DFT results

[a hydrogen-like model (on r²SCAN+rVV10's band mass)] WSeS (P-3m1), interstitial F (remark: a hydrogen-like estimate): HSE06 acceptor ionisation energy of the defect, measured from the top of the valence band = 0.10 eV, deepest defect level from the nearest band edge (HSE06) = 0.10 eV
[DFT (r2SCAN)] wurtzite GaN: ρ = 6.11 g/cm^3, energy above the convex hull of competing phases = -646 meV atom⁻¹, cohesive energy per atom = 4.47 eV atom⁻¹; vs measured: density = 6.1 g/cm³ (hexagonal, 293 K), cohesive energy = 4.48 eV per atom (printed per chemical bond, four bonds per atom pair)
[DFT (r2SCAN)] HfTeO5 (P21/c, No. 14): ρ = 7.60 g/cm^3, energy above the convex hull of competing phases = 36 meV atom⁻¹, cohesive energy per atom = 5.41 eV atom⁻¹
[DFT (r2SCAN)] La5Ru3Ga2 (I213), (312) surface: specific surface energy = 1.01 J/m2
[hybrid DFT (HSE06)] BaZr(BO3)2 (R-3c): theoretical direct gap Eg^dir = 6.15 eV, bandgap calculated with spin–orbit coupling (SOC) = 6.15 eV, ρ = 4.36 g/cm^3, energy above the convex hull of competing phases = -26 meV atom⁻¹
[r²SCAN+rVV10] Ca(SH)I (P63mc): ρ = 3.08 g/cm^3, energy above the convex hull of competing phases = 15 meV atom⁻¹, cohesive energy per atom = 3.63 eV atom⁻¹
[DFT (r2SCAN)] Fe3Pt4Ga(112) slab (Pmmm, No. 47): r²SCAN adsorption energy of O = -0.20 eV, r²SCAN adsorption energy of N = 0.10 eV, E_ads(N) − E_ads(O) (r2SCAN) = 0.308 eV
[DFT (r2SCAN)] Nb5Rh3 (P63/mcm): magnetic moment = 0.00 μB/atom